{"compound": "Pt2Ni5Al7", "space_group": "P2/m", "method": "r²SCAN", "cell length a [Å]": 6.521, "unit-cell parameter b [Å]": 2.952, "length of lattice vector c [Å]": 9.183, "mass per unit volume [g/cm³]": 8.274, "mean nearest-neighbour (NN) spacing [Å]": 2.495, "lattice parameter β (conventional cell) [deg]": 97.81}
{"compound": "SrPd2P4", "system": "(100)-oriented film, ca. 10 Å thick, in the ordered crystal's own setting", "method": "GGA-PBEsol", "cell length a [Å]": 5.604, "unit-cell parameter b [Å]": 6.883, "mean nearest-neighbour (NN) spacing [Å]": 2.349, "z_max − z_min of the atomic positions [Å]": 10.12}
{"compound": "Bi2SbGaTe6", "system": "As at the Te position (site 5 of 6) in a sheet, 1/12 substitution", "method": "r²SCAN", "cell length a [Å]": 4.122, "unit-cell parameter b [Å]": 7.487, "z_max − z_min of the atomic positions [Å]": 8.035, "average of the 3 shortest interatomic distances from the doping site [Å]": 2.781, "relative change in area per atom [%]": -2.685}
{"compound": "MgIrP", "space_group": "P21/c", "method": "r²SCAN", "cell length a [Å]": 5.336, "unit-cell parameter b [Å]": 5.174, "length of lattice vector c [Å]": 7.510, "mass per unit volume [g/cm³]": 8.854, "mean nearest-neighbour (NN) spacing [Å]": 2.444, "lattice parameter β (conventional cell) [deg]": 116.4}
{"compound": "Ta2NbWS8", "space_group": "P3m1", "system": "P substituting for S (site 4 of 8), 1 in 32", "method": "r2SCAN+rVV10", "cell length a [Å]": 3.291, "length of lattice vector c [Å]": 24.68, "average of the 3 shortest interatomic distances from the doping site [Å]": 2.446, "relative variation of the volume per atom [%]": 0.070}
{"compound": "TiNb2Al2", "space_group": "P4/mbm", "system": "Mo at the Ti position, 1/6 substitution", "method": "r²SCAN", "cell length a [Å]": 6.963, "length of lattice vector c [Å]": 3.486, "average of the 14 shortest interatomic distances from the doping site [Å]": 3.042, "relative variation of the volume per atom [%]": -0.637}
{"compound": "B2 MnPd", "space_group": "Pm-3m", "system": "Na substituting for Pd, 1 in 16", "method": "r²SCAN", "cell length a [Å]": 3.123, "average of the 8 shortest interatomic distances from the doping site [Å]": 2.783, "relative variation of the volume per atom [%]": 1.425}
{"compound": "Pb5SnS3Se3", "space_group": "Pmm2", "system": "N substituting for S (site 1 of 3), 1 in 12", "method": "r²SCAN", "cell length a [Å]": 4.237, "unit-cell parameter b [Å]": 6.044, "length of lattice vector c [Å]": 12.81, "average of the 6 shortest interatomic distances from the doping site [Å]": 2.718, "relative variation of the volume per atom [%]": -1.928}
{"compound": "Sb4Te3", "space_group": "R-3m", "method": "r²SCAN", "cell length a [Å]": 4.315, "length of lattice vector c [Å]": 43.42, "experiment": "a = 4.26, c = 41.55 Å (laitakarite type)"}
{"compound": "Ca2Cu3InSn4", "space_group": "P-4m2", "method": "r²SCAN", "cell length a [Å]": 4.386, "length of lattice vector c [Å]": 11.70, "mass per unit volume [g/cm³]": 6.352, "mean nearest-neighbour (NN) spacing [Å]": 2.778, "avg. distance from In to its 8 NNs [Å]": 2.959}
{"compound": "PH4I", "space_group": "P4/nmm", "system": "Sn substituting for P, 1 in 8", "method": "r2SCAN+D3(BJ)", "cell length a [Å]": 6.306, "length of lattice vector c [Å]": 4.689, "average of the 4 shortest interatomic distances from the doping site [Å]": 1.722, "relative variation of the volume per atom [%]": 2.970}
{"compound": "Fr2ScAgCl6", "space_group": "I4/mmm", "system": "O substituting for Cl, 1 in 18", "method": "r²SCAN", "cell length a [Å]": 7.449, "length of lattice vector c [Å]": 10.24, "average of the 2 shortest interatomic distances from the doping site [Å]": 1.972, "relative variation of the volume per atom [%]": -2.962}
{"compound": "ThSe2Cl2", "space_group": "C2/m", "system": "O at the Cl position, 1/12 substitution", "method": "r2SCAN+D3(BJ)", "cell length a [Å]": 6.874, "unit-cell parameter b [Å]": 13.46, "length of lattice vector c [Å]": 6.839, "average of the 2 shortest interatomic distances from the doping site [Å]": 2.127, "relative variation of the volume per atom [%]": -1.453}
{"compound": "Rb2CdNiF6", "space_group": "Fm-3m", "system": "In substituting for Ni, 1 in 4", "method": "r²SCAN", "remark": "not the ground state", "cell length a [Å]": 8.583, "average of the 6 shortest interatomic distances from the doping site [Å]": 2.087, "relative variation of the volume per atom [%]": 4.333}
{"compound": "TiPdGe", "space_group": "P31m", "system": "vanadium at the Ti position, 1/9 substitution", "method": "r²SCAN", "cell length a [Å]": 6.568, "length of lattice vector c [Å]": 3.721, "average of the 11 shortest interatomic distances from the doping site [Å]": 2.837, "relative variation of the volume per atom [%]": -0.677}
{"compound": "ordered Cd0.6Hg0.4S0.8Se0.2", "space_group": "F222", "system": "Zn at the Cd position (site 2 of 2), 1/9 substitution", "method": "r²SCAN", "cell length a [Å]": 5.913, "unit-cell parameter b [Å]": 5.914, "length of lattice vector c [Å]": 29.57, "average of the 4 shortest interatomic distances from the doping site [Å]": 2.358, "relative variation of the volume per atom [%]": -1.712}